Task: estimate the r2SCAN result for Na₂Sr₂Hg (P4/nmm).
Answer: width of the clear window above the lowest plasmon 0.00 eV, width of the hyperbolic range of photon energy 0.00 eV, chroma C* 14, lightness L* 90, redness a* -5 and yellowness b* 13

Q: What does r2SCAN give for YBiNb₂O₈ (C2) (remark: without LO-TO splitting)?
A: The top optical phonon is 791 cm-1.

Q: What does r2SCAN with spin-orbit coupling give for BiSbTeS2 (R3m)?
A: The Rashba coefficient of the conduction edge in r2SCAN is 3.92 eV Å, the share of the conduction edge's spins on one axis in r2SCAN is 50 %, the overall share of the conduction edge's spins on one axis in r2SCAN is 50 % and the valley splitting of the valence edge in r2SCAN is 0.000 meV.

Task: estimate the r2SCAN+rVV10 result for La₂CdS₄ (I-42d).
Answer: volume 23 Å³/atom